Calculated properties

r²SCAN+U run on ZrTi2O6 (P1) finished: density ρ = 4.78 g/cm^3, energy relative to competing phases = 31 meV atom⁻¹ [experiment: ZrTi2O6 (srilankite, Pbcn): density = 4.77 g/cm³]
r2SCAN run on Mn3Al5 (P4/mmm) finished: E_form = -0.24 eV atom⁻¹
r2SCAN run on FeB-type YNi (Pnma) finished: magnetic moment per atom = 0.00 μB per atom
derived from r²SCAN and from the RPA on formation and cohesion (on r²SCAN's orbitals) run on V2B (I4/mcm) finished: RPA formation energy minus that of the density functional = 0.038 eV atom⁻¹
spin-polarised G₀W₀@HSE06 (with PBEsol+U's spin-orbit coupling added) run on mcconnellite (copper(I) chromite) finished: conduction band edge spin splitting (HSE06+G0W0 with SOC) = 0.00 eV, Eg (HSE06+G0W0+SOC) = 3.31 eV, onset of unoccupied d states measured from EC (G0W0+SOC, HSE06 starting point) = 0.00 eV
the RPA on formation and cohesion (on r²SCAN's orbitals) run on B1 yttrium monobismuthide finished: atomisation energy per atom within the random phase approximation (RPA) = 4.50 eV atom⁻¹, formation energy E_f at the RPA level = -1.10 eV atom⁻¹ [experiment: formation enthalpy = -44 kcal/mol, or -0.954 eV/atom (NaCl type)]
r2SCAN run on YVFe11 (Imm2), (0 1 1) slab finished: γ_surf = 2.09 J m⁻²
r2SCAN run on Zr6ZnO (P-1), (121) surface finished: work function Φ = 3.85 eV
HSE06 run on Li4ScF7 (P-1) finished: computed energy gap = 8.98 eV
r2SCAN run on Fe3Pd8 (C2/m), (1 1 3) slab finished: γ_surf = 1.60 J m⁻²
r2SCAN run on Sc3RuC4 (Immm) finished: incompressibility = 193 GPa
r2SCAN run on Bi2Au4O5 (Pnna) finished: E_form = -0.54 eV atom⁻¹
r2SCAN run on Mn3SnGe2 (P6/mmm) finished: E_form = -0.07 eV atom⁻¹
r2SCAN run on MnFe2Co3 (P4/mmm) finished: density ρ = 8.25 g/cm^3, energy relative to competing phases = 2 meV atom⁻¹, crystal binding energy relative to isolated atoms = 4.68 eV atom⁻¹, DOS at the Fermi level = 0.15 per eV per atom
r²SCAN+U run on ferrous aluminate (Imma) finished: E_form = -2.79 eV atom⁻¹ [experiment: FeAl2O4 (Fd-3m): formation enthalpy = -1966.5 kJ/mol]
r2SCAN run on Zn3MnS4 (I-42m) finished: shear modulus μ = 30 GPa, Young's modulus = 78 GPa